DFT results

Q: What does PBEsol give for Na2Zn2O3 in #14 (ε_biax = -2.4% in the (100) plane)?
A: The CBM effective mass is 0.24 m0.

Q: What does PW91 give for In2AlN3 in Cmc21?
A: The CBM effective mass is 0.12 m0.

Task: estimate the PBE+D3 result for CuC5N3H4S in P21 (at 6 GPa) (remark: doubtful).
Answer: CBM effective mass 2.39 m0

Q: What does LAK give for SnPtS2Se2 in #6?
A: The CBM effective mass is 0.70 m0.

Q: What does PBE give for MgCd2HgSe4 in #25 (+3% [010] uniaxial strain, lateral dimensions fixed)?
A: The CBM effective mass is 0.06 m0.

Q: What does LDA give for orthorhombic GeSe (under uniaxial strain of -1.5% in the [001] direction)?
A: The CBM effective mass is 0.24 m0.

Q: What does r2SCAN give for Ti2Sn3O10 in #113?
A: The CBM effective mass is 0.47 m0.

Q: What does PBEsol give for Pb2MoWO8 in #82 (under uniaxial strain of -1% in the [110] direction) (remark: doubtful)?
A: The CBM effective mass is 1.10 m0.

Q: What does PBE give for cubic BaZrO3?
A: The CBM effective mass is 0.50 m0.

Q: What does rev-vdW-DF2 give for Sn4S2SeTe in #25 (remark: doubtful: the gap is so narrow that the bands may be inverted)?
A: The CBM effective mass is 0.20 m0.

Q: What does PBEsol give for CdZnTe2 in #156?
A: The CBM effective mass is 0.07 m0.

Task: estimate the LDA+U result for Zn2CdWO6 in Imm2.
Answer: CBM effective mass 0.43 m0

Q: What does PBEsol give for GeSi7C8 in #156?
A: The CBM effective mass is 0.36 m0.

Task: estimate the PBEsol result for Pb2ZrHfO6 in P4mm.
Answer: CBM effective mass 0.32 m0

Q: What does PBEsol give for Ge3Si3N8 in Pm?
A: The CBM effective mass is 0.41 m0.

Q: What does r2SCAN give for SnGeSeTe in #160?
A: The CBM effective mass is 0.23 m0.